Relaxed structures from a DFT study of gaseous BMe2(dmp); name: (3-dimethylaminopropyl)dimethylborane

They can include metastable forms and fragments. An ion may have rearranged or come apart. Learned potentials proposed many of the starting structures.

The neutral form of BMe2(dmp) (1 B, 7 C, 18 H and 1 N atoms, singlet), relaxed in ωB97X-D3(BJ):
27
pbc="F F F"
B -0.256 -0.834 -0.29
C 1.049 -1.735 -0.649
H 1.505 -2.241 0.22
H 1.858 -1.206 -1.186
H 0.717 -2.539 -1.329
C -1.317 -1.661 0.611
H -0.912 -1.99 1.586
H -1.58 -2.588 0.07
H -2.271 -1.141 0.804
C -0.864 -0.057 -1.603
C -0.219 1.351 -1.655
C 0.8 1.417 -0.515
N 0.279 0.547 0.575
C 1.318 0.263 1.579
C -0.861 1.209 1.243
H -1.963 0.035 -1.571
H -0.635 -0.62 -2.521
H -0.97 2.149 -1.532
H 0.291 1.561 -2.608
H 0.989 2.434 -0.13
H 1.759 0.986 -0.829
H 0.931 -0.476 2.294
H 2.201 -0.154 1.084
H 1.598 1.183 2.117
H -0.554 2.195 1.628
H -1.205 0.583 2.074
H -1.687 1.329 0.533

The cation of BMe2(dmp) (1 B, 7 C, 18 H and 1 N atoms, charge +1, doublet), relaxed in ωB97X-D3(BJ):
27
pbc="F F F"
B -0.13 -0.915 -0.012
C 1.054 -1.802 -0.551
H 1.466 -2.366 0.306
H 1.896 -1.282 -1.032
H 0.679 -2.564 -1.251
C -1.449 -1.572 0.528
H -1.247 -1.928 1.558
H -1.706 -2.466 -0.057
H -2.339 -0.93 0.586
C -0.809 -0.018 -1.911
C -0.355 1.382 -1.62
C 0.736 1.375 -0.548
N 0.294 0.509 0.597
C 1.432 0.312 1.548
C -0.814 1.178 1.341
H -1.876 -0.258 -1.895
H -0.192 -0.647 -2.559
H -1.199 2.015 -1.314
H 0.07 1.833 -2.534
H 0.957 2.383 -0.168
H 1.664 0.941 -0.942
H 1.125 -0.389 2.335
H 2.298 -0.091 1.011
H 1.694 1.279 1.999
H -0.473 2.166 1.679
H -1.085 0.566 2.209
H -1.692 1.289 0.697

The neutral form of BMe(dmp) (1 B, 6 C, 15 H and 1 N atoms, doublet), relaxed in ωB97X-D3(BJ):
23
pbc="F F F"
B 0.095 1.095 -0.235
C -1.157 2.037 0.053
H -2.106 1.662 -0.388
H -0.989 3.026 -0.406
H -1.354 2.228 1.123
C 0.534 0.622 -1.712
C 1.115 -0.805 -1.547
C 1.223 -1.056 -0.041
N 0.087 -0.326 0.593
C -1.186 -1.055 0.375
C 0.309 -0.15 2.04
H 1.276 1.3 -2.162
H -0.316 0.604 -2.425
H 0.464 -1.564 -2.01
H 2.106 -0.931 -2.009
H 2.138 -0.597 0.356
H 1.199 -2.12 0.252
H -1.375 -1.144 -0.701
H -2.004 -0.481 0.827
H -1.142 -2.058 0.83
H 0.366 -1.129 2.544
H 1.239 0.413 2.183
H -0.522 0.431 2.461

The cation of BMe(dmp) (1 B, 6 C, 15 H and 1 N atoms, charge +1, singlet), relaxed in ωB97X-D3(BJ):
23
pbc="F F F"
B -0.188 0.878 -0.41
C -0.75 2.213 0.124
H -1.208 2.819 -0.671
H 0.108 2.801 0.505
H -1.458 2.122 0.962
C 0.313 0.433 -1.813
C 0.667 -1.059 -1.68
C 0.998 -1.239 -0.2
N 0.039 -0.339 0.55
C -1.308 -0.99 0.664
C 0.55 0.009 1.905
H 1.221 1.039 -2.011
H -0.373 0.676 -2.638
H -0.183 -1.695 -1.972
H 1.517 -1.367 -2.303
H 2.01 -0.866 0.02
H 0.912 -2.265 0.184
H -1.698 -1.214 -0.338
H -1.995 -0.311 1.184
H -1.202 -1.924 1.233
H 0.716 -0.915 2.476
H 1.497 0.555 1.805
H -0.184 0.637 2.424
